compound & symmetry & theory & cell volume per atom [A^3/atom] \\
\hline
SrAg3F6 & Cmmm & HSEsol & 17 \\
SrAlSiN3 & Cc & r2SCAN meta-GGA & 12 \\